Computed values

## amorphous HfO<sub>2</sub> surface with OH at an areal density of 6.7 nm⁻², Cl atom (bonded to Zr) of intact adsorbed ZrCl4, surface coverage 0.84 nm⁻²
PBEsol ΔSCF on r²SCAN+rVV10 geometries results
remark: not checked against measurements; one small patch, and a learned potential made the glass; a bond of the surface opens
Cl 2p3/2 CLS vs. Zr-bonded Cl in gas-phase ZrCl<sub>4</sub>: -3.03 eV